formula, space group, theory, result
CsLiO, "P4/nmm, tetragonal", DFT (PBEsol), bulk modulus 16 GPa
La₄CuIn₃, "Pmm2, orthorhombic", MACE-MPA-0 (machine-learned potential), lowest optical phonon at the zone centre (negative if imaginary) 21.46 cm⁻¹
ZrNbAlC, "P3̄m1, trigonal", PBEsol+DMFT, largest lasting moment of a d shell in the paramagnet 0.077 μB; largest instantaneous moment of a d shell 1.700 μB; mass enhancement of the quasiparticles 1.052
Ba₂SnPbO₆, "Fm3̄m, cubic", rev-vdW-DF2, bulk modulus 124 GPa